Calculated properties

| Formula | Space group | Case | Functional | Remark | Result | experiment |
|---|---|---|---|---|---|---|
| Ta2TiB6 | P6/mmm | - | SevenNet-0 (machine-learned potential) | without LO-TO splitting | highest zone-center phonon 874 cm-1 | - |
| Zn5S2Se3 | Imm2 | -2.4% uniaxial strain along [010] | GGA-PBEsol | - | energy relative to the unstrained cell 3.352 meV/atom; uniaxial stress, positive in tension -2.138 GPa | - |
| NiAs-type SnCu | - | -1.2% biaxial strain in the (10-10) plane | r²SCAN | - | lattice constant c 4.953 Å; density 8.234 g/cm³; mean distance to the nearest neighbour 2.584 Å; shortest distance from Sn to its first shell of neighbours 2.691 Å; longest distance from Sn to its first shell of neighbours 2.694 Å; strain normal to the (10-10) plane 1.291 % | unstrained SnCu (NiAs type, P63/mmc): a = 4.198, c = 5.096 Å (298 K) |
| Ca2Al3Ge | P-6m2 | - | GGA-PBEsol | - | lowest optical phonon at the zone centre (negative if imaginary) -58.33 cm⁻¹ | - |